Computed values

With PBEsol+SOC, we obtain for Y₂Zn₂Cu [C2/m] (fixed La₂Zn₂Cu cell) a density of states N(E) averaged over approximately EF ± 0.2 eV of 0.823 states/eV per atom. Calculations on Bi4Ti3O12 [I4/mmm] (at 7.5 GPa) with LAK yield a calculated bandgap of 2.52 eV. As measured, Bi4Ti3O12 (phase not stated) at ambient pressure has a band gap of 3.1 eV.